gas-phase dissociative ionization e⁻ + GeH3(NHtBu) → GeH2(NHtBu)⁺ + H + 2 e⁻
functional: PBE0-D3(BJ)//ωB97X-D3(BJ)
remark: not checked against measurements
thermodynamic threshold (T = 0 K): 9.64 eV